Calculated properties

Compound	Case	Method	Remark	Result
N at the Σ11 (113)[1-10] symmetric tilt grain boundary in fcc Au	one solute atom per 0.71 nm²	RPBE	only its sign in r2SCAN was checked against measurements	Rice-Wang strengthening energy per solute atom (positive = strengthening, negative = embrittling), solute left at its as-cleaved site -0.59 eV
Mn on the Al site at the coincidence interface between NiAl(110) and Si-terminated 3C-SiC(111)	areal solute density 1/1.16 nm⁻², commensurate 10:14 surface cells, θ = 10.9°, ε(SiC) = 1.4%, -0.6%	RPBE	the same calculation in r2SCAN missed its lab check; an idealized interface, with no sites tried inside the SiC; includes a transfer of charge that parted faces wouldn't have	Rice-Wang strengthening energy per solute atom (positive = strengthening, negative = embrittling), solute remaining on the SiC surface 1.38 eV
Mn at the Rh(111)/bcc Ta(110) coincidence interface	1 solute per 0.75 nm², 6:5 surface unit cell match, twist angle 19.5°, Ta strain -0.4% and -2.4%	PBEsol	the same calculation in r2SCAN missed its lab check; an idealized interface, with no sites tried inside the Ta; the conductor would break within itself first	ΔW_sep per solute atom (Rice-Wang), solute on the Rh fracture surface, negative for embrittlement 0.02 eV
Ta at the Σ13 (320)[001] STGB in fcc Cu	one impurity atom per 0.69 nm²	r2SCAN	only its sign was checked against measurements	Rice-Wang strengthening energy per solute atom (positive = strengthening, negative = embrittling), solute left at its as-cleaved site 1.57 eV; ΔW_sep (solute at its as-cleaved surface site) 0.36 J/m^2
interfacial Na at coincident Mo(001)/TiN(001)	areal solute density 1/0.79 nm⁻², commensurate 8:9 surface cells, θ = 45°, ε(TiN) = -0.7%, -0.7%	r2SCAN	this method missed its lab check; an idealized interface, with no sites tried inside the TiN	ΔW_sep per solute atom (Rice-Wang), solute on the Mo fracture surface, negative for embrittlement -2.33 eV; ΔW_sep per unit area, solute staying with the Mo slab on separation -0.47 J/m^2
Ge at the coincidence interface of Mo(110) with O-terminated α-quartz SiO2(0001)	one solute atom per 1.19 nm², matched at 17:6 surface cells, rotated by 4.7°, SiO2 strained by -0.9% and -4.3%	PBEsol	the same calculation in r2SCAN missed its lab check; an idealized interface, with no sites tried inside the SiO2; the partner has distorted; the conductor would break within itself first; the fracture surfaces are metastable; the bare oxygen-rich face may have a lower form	ΔW_sep per solute atom (Rice-Wang), solute on the Mo fracture surface, negative for embrittlement -2.16 eV
interstitial O in the coincidence interface of θ-CuAl₂(001), terminated by Al, with WC-type TaN(0001), terminated by N	areal solute density 1/1.08 nm⁻², commensurate 3:15 surface cells, θ = 15°, ε(TaN) = 0.1%, -3.7%	RPBE	the same calculation in r2SCAN missed its lab check; an idealized interface, with no sites tried inside the TaN; the fracture surfaces are metastable; the conductor would break within itself first	Rice-Wang strengthening energy per solute atom (positive = strengthening, negative = embrittling), solute remaining on the TaN surface 0.80 eV
Sc at the Cu(111)/TiN(111) coincidence interface with N-terminated TiN	areal solute density 1/0.66 nm⁻², commensurate 4:3 surface cells, θ = 30°, ε(TiN) = -2.4%, -2.4%	PBEsol	the same calculation in r2SCAN missed its lab check; an idealized interface, with no sites tried inside the TiN; the two sides sheared, so it depends on the coverage	ΔW_sep per solute atom (Rice-Wang), solute on the Cu fracture surface, negative for embrittlement 1.95 eV
interstitial N at the Σ11 (113)[1-10] symmetric tilt grain boundary in fluorite NiSi2	one solute atom per 0.72 nm²	RPBE	not checked against measurements; may depend strongly on the coverage; the cut leaves faces that lie above the crystal's plain ones	change in Griffith work of interfacial separation per solute atom (Rice-Wang, negative if embrittling), solute at the energetically preferred site on either fracture surface -0.58 eV
interstitial C at the coincidence interface of Al₃Sc(111) with N-terminated WC-type TaN(0001)	areal solute density 1/0.87 nm⁻², commensurate 1:4 surface cells, θ = 0°, ε(TaN) = -1.6%, -1.6%	PBEsol	the same calculation in r2SCAN missed its lab check; an idealized interface, with no sites tried inside the TaN; the conductor would break within itself first; the fracture surfaces are metastable	Rice-Wang strengthening energy per solute atom (positive = strengthening, negative = embrittling), solute remaining on the Al₃Sc surface -0.57 eV
La at the Cu(111)/β-Si₃N₄(0001) coincidence interface	areal solute density 1/0.50 nm⁻², commensurate 9:1 surface cells, θ = 0°, ε(Si₃N₄) = -0.3%, -0.3%	PBEsol	the same calculation in r2SCAN missed its lab check; an idealized interface, with no sites tried inside the Si3N4; the conductor would break within itself first; the fracture surfaces are metastable; includes a transfer of charge that parted faces wouldn't have	Rice-Wang strengthening energy per solute atom (positive = strengthening, negative = embrittling), solute remaining on the Si₃N₄ surface -2.52 eV
P atom replacing Mo at the coincident-lattice interface between tetragonal MoSi₂(110) and the Si-terminated (111) face of 3C-SiC	areal solute density 1/0.71 nm⁻², commensurate 4:9 surface cells, θ = 0.1°, ε(SiC) = -2%, -2.3%	r2SCAN	this method missed its lab check; an idealized interface, with no sites tried inside the SiC; includes a transfer of charge that parted faces wouldn't have	Rice-Wang strengthening energy per solute atom (positive = strengthening, negative = embrittling), solute remaining on the SiC surface -3.02 eV; change in ideal work of separation per unit area on solute segregation, solute remaining on the SiC surface -0.68 J/m^2
substitutional Ag on the Ni site at the Σ3 (111)[11̄0] symmetric tilt grain boundary of CsCl-type NiAl	one impurity atom per 0.57 nm²	r2SCAN	not checked against measurements; the fracture surfaces are metastable	change in Griffith work of interfacial separation per solute atom (Rice-Wang, negative if embrittling), solute at the energetically preferred site on either fracture surface -1.53 eV; change in ideal work of separation per area, solute in its most stable free-surface site on either side -0.43 J/m^2; segregation energy at the free surface for the solute in its preferred site on either fracture surface, zero at a substitutional site in bulk NiAl (negative = segregates) -1.85 eV
hcp-Ru STGB (101̄3)[12̄10] with F solute	one impurity atom per 0.67 nm²	r2SCAN	only its sign was checked against measurements; the host has moments that may be an artifact	change in Griffith work of interfacial separation per solute atom (Rice-Wang, negative if embrittling), solute at the energetically preferred site on either fracture surface -3.94 eV; change in ideal work of separation per area, solute in its most stable free-surface site on either side -0.95 J/m^2
Ge at the Σ3 (112)[1-10] symmetric tilt grain boundary in bcc W	one solute atom per 0.74 nm²	PBEsol	only its sign in r2SCAN was checked against measurements	change in Griffith work of interfacial separation per solute atom (Rice-Wang, negative if embrittling), solute at the energetically preferred site on either fracture surface -2.22 eV
Mn substituting for Co at the Σ3 (112)[1-10] symmetric tilt grain boundary in fluorite CoSi2	one solute atom per 1.04 nm²	r2SCAN	not checked against measurements; the fracture surfaces are metastable; the host has moments that may be an artifact	Rice-Wang strengthening energy per solute atom (positive = strengthening, negative = embrittling), solute left at its as-cleaved site -0.58 eV; ΔW_sep (solute at its as-cleaved surface site) -0.09 J/m^2; FS segregation energy of the solute from a substitutional site in bulk CoSi₂, solute remaining at the site exposed by cleavage (negative = bound) -1.30 eV
Ar at the Σ19 (116)[1-10] symmetric tilt grain boundary in bcc Mo	one solute atom per 0.61 nm²	r2SCAN	only its sign was checked against measurements	change in Griffith work of interfacial separation per solute atom (Rice-Wang, negative if embrittling), solute at the energetically preferred site on either fracture surface -5.69 eV; change in ideal work of separation per area, solute in its most stable free-surface site on either side -1.49 J/m^2
Re at the Cu(111)/TaN(0001) coincidence interface with N-terminated WC-type TaN	areal solute density 1/0.66 nm⁻², commensurate 4:3 surface cells, θ = 30°, ε(TaN) = -0.6%, -0.6%	RPBE	the same calculation in r2SCAN missed its lab check; an idealized interface, with no sites tried inside the TaN; the fracture surfaces are metastable	Rice-Wang strengthening energy per solute atom (positive = strengthening, negative = embrittling), solute remaining on the TaN surface -0.01 eV
Si substituting for Ti at the Σ5 (310)[001] symmetric tilt grain boundary in rock-salt TiN	one solute atom per 0.57 nm²	r2SCAN	not checked against measurements	Rice-Wang strengthening energy per solute atom (positive = strengthening, negative = embrittling), solute left at its as-cleaved site 0.04 eV; ΔW_sep (solute at its as-cleaved surface site) 0.01 J/m^2; FS segregation energy of the solute from a substitutional site in bulk TiN, solute remaining at the site exposed by cleavage (negative = bound) -0.42 eV
Zr at the coincidence interface of Ru(0001) with bcc Ta(110)	one solute atom per 0.76 nm², matched at 6:5 surface cells, rotated by 19.5°, Ta strained by 0.2% and -1.8%	PBEsol	the same calculation in r2SCAN missed its lab check; an idealized interface, with no sites tried inside the Ta; the conductor would break within itself first	ΔW_sep per solute atom (Rice-Wang), solute on the Ta fracture surface, negative for embrittlement 1.07 eV
Mn substituted on the Co sublattice at the Si-terminated CoSi₂(111) ‖ Ru(0001) coincidence interface	1 solute per 0.86 nm², 7:13 surface unit cell match, twist angle 5.2°, Ru strain 2% and 2%	RPBE	the same calculation in r2SCAN missed its lab check; an idealized interface, with no sites tried inside the Ru; the conductor would break within itself first	ΔW_sep per solute atom (Rice-Wang), solute on the Ru fracture surface, negative for embrittlement 1.46 eV
Ru segregated to the coincidence interface between Ir(111) and Ti(0001)	1 solute per 1.02 nm², 16:13 surface unit cell match, twist angle 13.9°, Ti strain 2.7% and 2.7%	RPBE	the same calculation in r2SCAN missed its lab check; an idealized interface, with no sites tried inside the Ti; the interface's composition is only metastable; a lower structure may exist; the conductor would break within itself first	ΔW_sep per solute atom (Rice-Wang), solute on the Ti fracture surface, negative for embrittlement -0.24 eV
Sb segregated to the coincidence interface between Cu(111) and Ru(0001)	1 solute per 0.72 nm², 13:12 surface unit cell match, twist angle 16.1°, Ru strain -2.7% and -2.7%	r2SCAN	this method missed its lab check; an idealized interface, with no sites tried inside the Ru; the conductor would break within itself first	ΔW_sep per solute atom (Rice-Wang), solute on the Cu fracture surface, negative for embrittlement -1.46 eV; ΔW_sep per unit area, solute staying with the Cu slab on separation -0.33 J/m^2
B_i at the t-MoSi₂(110)/Ti(0001) commensurate interface	1 solute per 0.71 nm², 4:9 surface unit cell match, twist angle 0.1°, Ti strain 2.8% and 2.5%	RPBE	the same calculation in r2SCAN missed its lab check; an idealized interface, with no sites tried inside the Ti; a lower, rearranged form isn't counted; the conductor would break within itself first	Rice-Wang strengthening energy per solute atom (positive = strengthening, negative = embrittling), solute remaining on the MoSi₂ surface 0.59 eV
Si substituting for Al at the coincidence interface of NiAl(110) with N-terminated wurtzite AlN(000-1)	one solute atom per 0.93 nm², matched at 8:11 surface cells, rotated by 12.4°, AlN strained by 3.7% and -2.7%	RPBE	the same calculation in r2SCAN missed its lab check; an idealized interface, with no sites tried inside the AlN; the conductor would break within itself first	Rice-Wang strengthening energy per solute atom (positive = strengthening, negative = embrittling), solute remaining on the NiAl surface -0.13 eV
substitutional Mn on Mo sites at the MoSi₂(110)/TiN(111) interface (tetragonal MoSi₂, Ti-terminated TiN)	areal solute density 1/0.71 nm⁻², commensurate 4:9 surface cells, θ = 0.1°, ε(TiN) = 0.9%, 0.6%	r2SCAN	this method missed its lab check; an idealized interface, with no sites tried inside the TiN; the conductor would break within itself first	Rice-Wang strengthening energy per solute atom (positive = strengthening, negative = embrittling), solute remaining on the MoSi₂ surface -0.64 eV; change in ideal work of separation per unit area on solute segregation, solute remaining on the MoSi₂ surface -0.14 J/m^2
W substituting for Sc at the coincidence interface of Al3Sc(111) with N-terminated TiN(111)	one solute atom per 0.87 nm², matched at 1:4 surface cells, rotated by 0°, TiN strained by -3.4% and -3.4%	RPBE	the same calculation in r2SCAN missed its lab check; an idealized interface, with no sites tried inside the TiN; the conductor would break within itself first	Rice-Wang strengthening energy per solute atom (positive = strengthening, negative = embrittling), solute remaining on the Al₃Sc surface -0.68 eV
W-for-Si substitutional defect at the coincidence heterointerface between C54 TiSi₂(001) and Ru(0001)	0.79 nm²/solute atom, surface cells 1:3, twist θ = 29.9°, ε(Ru) = 2% and 1.4%, a < b < c	PBEsol	the same calculation in r2SCAN missed its lab check; an idealized interface, with no sites tried inside the Ru; the conductor would break within itself first	ΔW_sep per solute atom (Rice-Wang), solute on the Ru fracture surface, negative for embrittlement 1.16 eV